Computed values

initially bare Si(111), with adatoms and rest atoms (2×2), after adsorbing 1.3 Cl per nm², removal of one surface atom as SiCl2(g), 1.53 nm² cell by HSE06//r2SCAN+rVV10 (remark: not checked against measurements; an upper bound) => energy required for removal at the least strongly held site found, any ligands being taken from the surface 3.94 eV